Crystal	System	Theory	Remark	Barrier to permeation (highest point of the easiest path through the glass, relative to the free gas) [eV]	Barrier to diffusion (highest point of the easiest path through the glass, relative to the lowest site) [eV]
BSG dielectric containing four boron atoms per 15 silicon atoms (represented by Si30B8O72)	one HF molecule, at one cell's bottleneck, in a ring of 8 Si and 8 O atoms, centred 1.85 Å from the nearest atom of the undisturbed glass, closest contact H to O 1.63 Å	PBE0-D3(BJ) on r2SCAN+rVV10 geometries	not checked against measurements; the glass is a bond-switching model	0.09	0.55